Simulation summary

alpha-gallium mononitride, F-Sc pair (F_i–Sc_Ga), charge 0, spin 1/2, about Cs symmetry, nucleus: N with 3 Ga at 1.89 to 1.95 Å and 1 F at 2.17 Å, with the most spin
functional: HSE06 hybrid DFT
remark: this charge is never the stable one
net p spin on the atom (in its PAW sphere): 0.541 electrons

ordered Hf0.5Zr0.5O2 (Pc, monoclinic), Ta-Sc pair (Ta_Hf–Sc_Hf), polar orthorhombic phase, Hf and Zr in alternate (001) planes, charge +1, spin 1/2, about C1 symmetry, nucleus: O with 1 Hf at 2.02 Å, 1 Zr at 2.13 Å and 1 Sc at 2.15 Å, 2.68 Å from the atom with the most spin
functional: HSE06 hybrid DFT
net p spin on the atom (in its PAW sphere): 0.044 electrons